Calculated properties

Within LDA, Ga7P2As3Sb2 (space group R3m) (remark: doubtful: it includes the strain energy of another functional's geometry) is found to have an E_f of -0.24 eV per atom.

hafnium titanium germanide (Hf2Ti2Ge3) (space group C2/m) was studied in r2SCAN, where its density of states N(E) averaged over approximately EF ± 0.2 eV equals 0.484 states/eV per atom.

Within HISS, the Zr-Pd-In compound Zr3Pd4In2 (space group P-3m1) (at 6 GPa) is found to have a calculated bandgap energy of 0.00 eV.

cobalt aluminum silicide (Co3Al2Si) (space group P-3m1) was studied in PET-OMat-S (machine-learned potential), where its B0 equals 187 GPa.

barium magnesium gold silicide (BaMgAuSi2) (space group I-4m2) was studied in r2SCAN, where its ρ equals 6.278 g/cm³, its average nearest-neighbor distance equals 2.734 Å, its lattice constant a equals 4.497 Å, its c lattice constant equals 10.85 Å and its average distance from the Ba site to its 16 nearest neighbors equals 3.464 Å.

Within MACE-MPA-0 (machine-learned potential), RhIn3 (space group P42/mnm) is found to have a volume of 22.9 Å3/atom.

ZnCrSi4O10 (space group P4/ncc) was studied in HSE06, where its magnetic moment per atom equals 0.25 μ_B/atom.

Fe5Si2Ge (space group I4/mmm) was studied in r2SCAN, where its density of states N(E) averaged over approximately EF ± 0.2 eV equals 0.410 states/eV per atom, its spin polarisation near the Fermi level equals 94.28 % and its highest spin moment of any atom equals 2.806 μ_B.

the Ta-Ru compound TaRu2 (space group P6422) (at 2 GPa) was studied in PBEsol, where its volume equals 14.9 Å3/atom.

Within r2SCAN, the Hf-Pt compound HfPt2 (space group I4/mmm) is found to have an E_f of -1.13 eV per atom.

Within HSE06, lanthanum palladium arsenide (La2PdAs2) (space group P63/mmc) (at 1.5 GPa) is found to have a calculated bandgap energy of 0.00 eV.

iron nickel gallium germanide (Fe2Ni12GaGe) (space group I4/mmm) was studied in PET-OMat-S (machine-learned potential), where its B0 equals 183 GPa.

Within HSE06+D3, CSe2 (space group P42/mnm) is found to have a calculated direct gap Eg,dir of 3.193 eV.

Sr3NiSb2O9 (space group P-3m1) was studied in PBEsol+DMFT, where its largest local d moment surviving at long times in the paramagnet equals 1.838 μ_B and its largest instantaneous d-shell magnetic moment equals 1.883 μ_B.

Within PBEsol, the Ti-Co compound TiCo (space group Pm-3m) (-2.4% uniaxial strain along [111]) is found to have a volume of 12.6 Å3/atom.

lithium ruthenium lead oxide (LiRuPb2O6) (space group R3) was studied in MACE-MPA-0 (machine-learned potential) (remark: doubtful: it relaxed to a cell whose proportions differ from the given one's by over 8%), where its elastic modulus C44 equals 23.01 GPa, its Poisson's ratio from the Hill-averaged bulk and shear moduli equals 0.229, its polycrystalline P-wave velocity equals 3.139 km s⁻¹, its transverse elastic wave velocity in the polycrystal equals 1.860 km s⁻¹ and its Debye temperature (elastic) equals 254.0 K.

Within PBEsol, GaB2NSb2 (space group P3m1) is found to have a B0 of 103 GPa.

the Ca-In-Sn compound CaInSn (space group P63/mmc) was studied in r2SCAN, where its density of states N(E) averaged over approximately EF ± 0.2 eV equals 0.342 states/eV per atom.

Within PET-OMAD-S (machine-learned potential), AgInSiSe4 (space group I-4) (remark: without LO-TO splitting) is found to have a top zone-centre optical mode of 409 cm-1.

Sn2VSe5S (space group Cm) was studied in rev-vdW-DF2, where its magnetic moment per atom equals 0.05 μ_B/atom.

Within r2SCAN, Cs2RuCl5Br (space group I4mm) (+1.5% uniaxial strain along [100], other dimensions held) is found to have a calculated bandgap energy of 0.00 eV.

C10H8Br2Fe (space group P21) (at 2 GPa) was studied in SCAN+rVV10, where its calculated direct gap Eg,dir equals 3.223 eV.

Within MACE-MPA-0 (machine-learned potential), La2Mo4O15 (space group P21/c) is found to have a volume of 15.4 Å3/atom.

Sr2TaNbN2O4 (space group P4cc) (at 7.5 GPa) was studied in DD-RSH-CAM, where its calculated direct gap Eg,dir equals 3.193 eV.